First-principles data

[transition-state theory on optB88-vdW//r2SCAN+rVV10] non-crystalline SiO2 with 4.1 surface OH groups per square nanometer, reaction [C5H13O2Si]* + Mo(cht)(CO)3 → [C5H13O2Si]Mo(cht)(CO)2* + CO (Mo(cht)(CO)3 = tricarbonyl(cycloheptatriene)molybdenum) at a full inhibitor layer of trimethoxy(propyl)silane (bound by Si(nPr)(OMe)3 + H* → SiC5H13O2* + CH4O; 2.8 per nm²), 1.45 nm² cell, gas at 10 Pa (remark: not checked against measurements; one patch of a glass that a learned potential made; the slab has a lower form; with estimated vibrations): log10 of the rate constant of desorption of the gaseous product in s⁻¹ (250 °C) = 12.8
[harmonic transition-state theory on r2SCAN+rVV10//rev-vdW-DF2] reaction Ru(EtCp)2* → Ru(cyclo[C(CH2CH2)CHCHCHCH])(EtCp)* + H* on Ru(10-11) (remark: the same calculation in rev-vdW-DF2 missed its lab check on barriers): log10 of the forward rate constant in s⁻¹ (200 °C) = 5.5, log10 of the forward rate constant in s⁻¹ (300 °C) = 6.7, log10 of the forward rate constant in s⁻¹ (400 °C) = 7.5, log10 of the backward rate constant in s⁻¹ (300 °C, per site at unit coverages) = -17.9, log10 of the reaction probability per collision from the gas (300 °C) = 0.0
[PBEsol on HSE06 geometries] SiO2 on relaxed Si0.5Ge0.5(001), mean line of the regular Si atoms inside the amorphous SiO2 in a stack (remark: one small model of the interface; the alloy is an ordered stand-in; the frozen core made Si's shifts 12% too large in test molecules): standard deviation over atoms of the initial-state Si 2p shift = 0.20 eV
[CCSD(T)//ωB97X-D3(BJ)] gas-phase dissociation AsMe2(SMe) → AsMe2 + SMe (remark: not checked against measurements): bond dissociation energy at 0 K = 2.61 eV
[RPBE//rev-vdW-DF2] reaction MoCp2* → Mo(Cp)* + (Cp)* on Si-terminated Mo3Si(110) (remark: the top lies below the separated reactants or products): activation barrier from the adsorbed reactant = -0.10 eV
[HSE06 on r2SCAN geometries] amorphous oxide with a metal composition of In:Ga:Zn = 3:1:1, O atom (bonded to 2 In and 1 Zn at 1.91 to 2.11 Å), defect-free, quenched sample 4 (remark: such values missed their lab check; a learned potential made the glass): quadrupole coupling C_Q of ¹⁷O = 4.39 MHz
[r2SCAN+rVV10] GeH4 on bare C-type (bixbyite) In2O3(111), coverage 0.56 per nm², intact (remark: not checked against measurements; at best metastable, as a reacted form is lower in r2SCAN+rVV10): adsorption energy (negative if bound) = -0.47 eV
[HSE06 (partly with r2SCAN force constants) + T-matrix and Boltzmann transport] ZnInGaO4 (IGZO) (space group R3m), Mg substituting for In, ordered model, charge +1, no free-carrier scattering, 1e20 defects/cm³, averaged over directions (remark: the same calculation in r2SCAN missed its lab check on dopants that give free carriers; the real, disordered material conducts heat much less well): lattice thermal conductivity at 300 K (with only the defect's mass change) = 23.7 W/(m K)
[ωB97M-V//ωB97X-D3(BJ)] the gas-phase dissociative electron attachment e⁻ + NbOCl2 → NbCl2 + O⁻ (remark: not checked against measurements): thermochemical threshold energy at 0 K = 5.75 eV
[DFT (PBEsol)] dimerized Si(100) slab (2×1 reconstruction, one terminal H per dimer atom), band of the Hf-N stretch of N bonded to two C and Hf (mixed with the rock of CH3 bonded to N; 2 modes per cell) at the reacting site after the step Si-H* + HfCp(NMe2)3 → Si-Hf(C5H5)(NMe2)2* + HNMe2, 1.2 nm² cell (remark: not checked against measurements; the product may have lower forms; rough, from few k-points): infrared intensity (per cell, summed over both in-plane directions) = 58 km/mol
[HSE06 + Boltzmann transport with a constant relaxation time] B19 MgCd, r2SCAN structure, axes b < a < c (remark: the same calculation in r2SCAN missed its lab check on Hall coefficients for a constant mean free path): ordinary weak-field Hall coefficient at 295 K (negative if electron-like) (field along a) = 0.419 ×10⁻¹⁰ m³/C, ordinary weak-field Hall coefficient at 295 K (negative if electron-like) (field along b) = 0.554 ×10⁻¹⁰ m³/C, ordinary weak-field Hall coefficient at 295 K (negative if electron-like) (field along c) = 2.08 ×10⁻¹⁰ m³/C, ordinary weak-field Hall coefficient at 295 K (negative if electron-like) (averaged over directions) = 1.02 ×10⁻¹⁰ m³/C
[r2SCAN-D4//ωB97X-D3(BJ)] the gas-phase dissociative electron attachment e⁻ + SiHMe2Cl → SiHMe2⁻ + Cl (remark: not checked against measurements): thermochemical threshold energy at 0 K = 4.06 eV
[CCSD(T)//ωB97X-D3(BJ)] the gas-phase dissociative ionization e⁻ + SnCl(NH2) → Sn(NH2)⁺ + Cl + 2 e⁻ (remark: not checked against measurements): thermochemical threshold energy at 0 K = 10.68 eV
[BEEF-vdW on rev-vdW-DF2 geometries] bare Ag(111), ordered monolayer of the thiol C18H38S (R-SH → RS* + ½ H2, R = octadecyl), 5.56 molecules per nm², 2 per cell (remark: not checked against measurements; without the metal adatoms that real thiolates bind): reaction energy per molecule (from the uncoated surface and the gas, negative if favourable) = -1.42 eV
[RPBE on rescaled rev-vdW-DF2 geometries] Si in place of one Ti atom 1.8 Å below the Si-terminated C54-TiSi2(111) surface, axes a < b < c, Si relaxes off the site (remark: the same calculation in rev-vdW-DF2 missed its lab check on pure metals; the clean surface is partly reconstructed): substitution energy (Si taken from solid Si, Ti returned to solid Ti) = 3.50 eV, segregation energy (from the like site 4.7 Å deep, negative if this site is favored) = -0.46 eV
[r2SCAN on HSE06 geometries] monoclinic hafnium dioxide (space group P2_1/c), La substituting for Hf, charge 0, spin 1/2, about C1 symmetry: net spin on all the Hf atoms = -0.03 electrons, net spin on all the La atoms = 0.03 electrons, net spin on all the O atoms = 1.00 electrons
[r2SCAN+rVV10] Cl on Se's site in free-standing monolayer 1T-SnSe2 (remark: a shallow level, mostly set by the cell's size; depends on the cell's size; such values missed their lab check): transition level above valence band (+1/0) = 0.77 eV, transition level below conduction band (+1/0) = 0.34 eV, transition level relative to the vacuum level (+1/0) = -5.57 eV
[RPBE + a Boltzmann size-effect model] YPd2Si2 (space group I4/mmm), averaged over orientations, single crystal with fully diffuse surfaces (remark: not checked against measurements; its bulk resistivity comes from a calculation that missed its lab check): square-wire resistivity at 295 K (5 nm wide) = 44.1 μΩ cm, square-wire resistivity at 295 K (10 nm wide) = 30.9 μΩ cm, square-wire resistivity at 295 K (20 nm wide) = 24.3 μΩ cm, square-wire resistivity at 295 K (50 nm wide) = 20.5 μΩ cm
[r2SCAN+rVV10] tetragonal P42/nmc phase of ZrO2 with Al (3.12% of cation sites) and Sc (3.12% of cation sites), charge-balanced by vacancies on 1.56% of the O sublattice, stress-free, one quasi-random Zr30AlScO63 cell: mean Bader charge of Al = 2.59 e, mean Bader charge of Zr = 2.69 e, mean Bader charge of Sc = 2.12 e, mean Bader charge of O = -1.36 e
[ωB97M-V//ωB97X-D3(BJ)] gaseous Sb(SiMe3)2⁻, anion of: bis(trimethylsilyl)antimony: ground-state spin multiplicity = 1
[hybrid DFT (HSE06)] sphalerite (zinc(II) sulfide), vacancy–H complex (V(S)–H(i)), in its lowest form at each charge (remark: not checked against measurements): change in formation energy at a hydrostatic volume change of -1.5% (charge -1, Fermi level at the valence band top) = -86 meV, change in formation energy at a hydrostatic volume change of +1.5% (charge -1, Fermi level at the valence band top) = 69 meV, change in formation energy at -2% biaxial strain in the (001) plane in the most favourable orientation (charge -1, Fermi level at the valence band top) = -370 meV, change in formation energy at +2% biaxial strain in the (001) plane in the most favourable orientation (charge -1, Fermi level at the valence band top) = -113 meV, change in formation energy at -1% strain under uniaxial stress along [110] in the most favourable orientation (charge -1, Fermi level at the valence band top) = -118 meV, change in formation energy at +1% strain under uniaxial stress along [110] in the most favourable orientation (charge -1, Fermi level at the valence band top) = -33 meV
[rev-vdW-DF2] the reaction SiHOCH3* → CH3O* + SiH* on Si-terminated NbSi2(10-12) (remark: not checked against measurements; the surface itself rearranges): reaction energy (each species adsorbed separately) = -0.46 eV
[DFT (PBEsol)] MnP-type NiSi 66° (3 -2 5)/(-4 -1 5) asymmetric GB (remark: not checked against measurements; a lower structure may exist; may depend on the cell's size): grain boundary energy = 1.1 J/m²
[DFT (r2SCAN)] tetragonal (P42/nmc) Hf0.5Zr0.5O2 with Ga on 6.25% of the cation sites and compensating vacancies on 1.56% of the O sites, clamped to the polar phase's (111) plane at +3% biaxial strain, in its own lowest orientation, one quasi-random Hf15Zr15Ga2O63 cell (remark: not checked against measurements; the tetragonal cell is distorted, and is tetragonal only on average): mean optical permittivity = 4.75
[harmonic transition-state theory on RPBE//rev-vdW-DF2] reaction AlH3(N(CH3)3)* → AlH3* + N(CH3)3* on Ir(111) precovered with 11.6 F per nm², 1.03 nm² cell (remark: only an estimate, as no saddle converged; may be too fast, as any rise to the separated fragments isn't counted): log10 of the reaction probability per collision from the gas (300 °C, if the layer doesn't block it) = 0.0
[rev-vdW-DF2] AlMeCl2 adsorbed on bare Rh(111), coverage 1.01 per nm², intact: shortest bond from adsorbate Al to surface Rh = 2.45 Å
[HSE06 on r2SCAN geometries] interstitial Zn in amorphous AlN, charge +2, Fermi level at mid-gap, mean over cells' lowest sites (remark: not checked against measurements; a learned potential made the glass): solution energy (against a free Zn atom) = -0.07 eV
[ωB97M-V//ωB97X-D3(BJ)] gas-phase dissociative electron attachment e⁻ + GeEt3Cl → GeEt3⁻ + Cl (remark: not checked against measurements): thermochemical threshold energy at 0 K = 3.23 eV
[DFT (r2SCAN)] amorphous In-Ga-Zn oxide (In:Ga:Zn = 1:3:6), Ga atom (neighbours O at 1.84, 1.86 and 1.90 Å; nearest metal Zn at 2.68 Å; 3.86 Å from the defect) with the most spin in its sphere at an O vacancy holding one H (charge 0; as H on metal; the missing O was bonded to 1 Ga and 3 Zn; nearest metals Ga at 1.8 Å, Zn at 2.0 Å, Zn at 2.0 Å, Zn at 2.6 Å and In at 3.3 Å) (remark: not checked against measurements; a learned potential made the glass; this method's Ga and In couplings were 30 to 70% too small in two measured radicals; the isotropic part lacks core polarization; this form is never the stable one in HSE06): isotropic ⁶⁹Ga hyperfine coupling = 2127 MHz, principal ⁶⁹Ga hyperfine value (smallest in size) = 2055 MHz, principal ⁶⁹Ga hyperfine value (middle in size) = 2057 MHz, principal ⁶⁹Ga hyperfine value (largest in size) = 2269 MHz
[HSE06 on r2SCAN geometries] amorphous oxide with a metal composition of In:Ga:Zn = 4:1:1, O atom (bonded to 3 In and 1 Zn; 2.96 Å from the defect) at an O vacancy holding two H (charge 0; as two H on metals; the missing O was bonded to 2 In, 1 Ga and 1 Zn; nearest metals Ga at 2.0 Å, In at 2.4 Å, Zn at 2.4 Å, In at 2.5 Å and In at 3.2 Å) (remark: such values missed their lab check; a learned potential made the glass): quadrupole coupling C_Q of ¹⁷O = 1.90 MHz
[B3LYP-D4/C-PCM] second transition state for In–O bond breaking in In2O3 wet etching by aqueous HF with H3O⁺ (cluster model In(OH)F(H2O)-OIn(OH)2(H2O)), 3 further explicit waters, etchant at 1 mol/L, its parts already together, a path on which the metal first binds the new group; at this point: In-O breaks: In-O distance (bond to the leaving group) = 3.043 Å, magnitude of the imaginary frequency = 106 cm-1
[B2GP-PLYP-D3(BJ)//ωB97X-D3(BJ)] dissociative electron attachment to gas-phase C3H6 producing C2H3⁻ and CH3, parent molecule: propene (remark: not checked against measurements): thermochemical threshold energy at 0 K = 3.64 eV